Computed values

compound; space group; functional; minimum optical phonon frequency ω_min at the Γ point (imaginary modes negative) [cm^-1]
monoclinic Cd₂MgSTe₂; #8; DFT-PBEsol; 39.45
CaHfIrAl; F-43m; DFT-PBEsol; 128.0